Calculations on the recoil ejection of Si from the surface of bare 4H-SiC(11-20) (kick along the outward normal to the Si atom, which has 3 Si-C bonds to the surface and lies 0.23 Å below the highest atom, 1.07 nm² cell at 0 K) with r2SCAN molecular dynamics (remark: not checked against measurements; from the kinematics of one elastic head-on hit from behind, so not a sputtering threshold) yield a minimum He ion energy to give the threshold recoil of 30.6 eV, a minimum Ne ion energy to give the threshold recoil of 13.7 eV, a minimum Ar ion energy to give the threshold recoil of 13.8 eV, a minimum Kr ion energy to give the threshold recoil of 17.8 eV, a minimum Xe ion energy to give the threshold recoil of 23.0 eV and a minimum electron energy to give the threshold recoil of 149 keV. Calculations on the recoil ejection of O from the surface of rearranged form of fluorinated wurtzite ZnO(10-10), with F (T = 0 K, cell area A = 1.34 nm², outward recoil ⊥ surface, O bound to 3 substrate Zn atoms, height −1.73 Å relative to the topmost atom) with r2SCAN molecular dynamics (remark: not checked against measurements; from the kinematics of one elastic head-on hit from behind, so not a sputtering threshold) yield a minimum He ion energy to give the threshold recoil of 11.1 eV, a minimum Ne ion energy to give the threshold recoil of 7.19 eV, a minimum Ar ion energy to give the threshold recoil of 8.69 eV, a minimum Kr ion energy to give the threshold recoil of 13.2 eV, a minimum Xe ion energy to give the threshold recoil of 18.3 eV and a minimum electron energy to give the threshold recoil of 49.3 keV. Calculations on the recoil ejection of Si from the surface of bare β-Si3N4(10-10) (T = 0 K, cell area A = 1.32 nm², outward recoil ⊥ surface, Si bound to 4 substrate N atoms, height −0.55 Å relative to the topmost atom) with r2SCAN molecular dynamics (remark: not checked against measurements; from the kinematics of one elastic head-on hit from behind, so not a sputtering threshold) yield a minimum He ion energy to give the threshold recoil of 33.9 eV, a minimum Ne ion energy to give the threshold recoil of 15.2 eV, a minimum Ar ion energy to give the threshold recoil of 15.3 eV, a minimum Kr ion energy to give the threshold recoil of 19.7 eV, a minimum Xe ion energy to give the threshold recoil of 25.5 eV and a minimum electron energy to give the threshold recoil of 163 keV.